- Ta5W3 (Im-3m): rev-vdW-DF2 (remark: doubtful: it includes the strain energy of another functional's geometry) mixing energy relative to W and Ta in the Im-3m structure -69.20 meV per atom
- Ta3W5 (Im-3m): EAM (force field) mixing energy relative to W and Ta in the Im-3m structure -2.522 meV per atom, VRH Poisson's ratio 0.305, polycrystalline longitudinal sound velocity 4.754 km s⁻¹, v_t (polycrystal) 2.516 km s⁻¹, Debye temperature (elastic) 328.8 K